Task: estimate the DFT-HSE06 result for interstitial Na in orthorhombic Sb2Se3 [Pnma] (remark: this charge state isn't settled).
Answer: distance from the Na atom to its nearest neighbour, Se (charge -1) 2.74 Å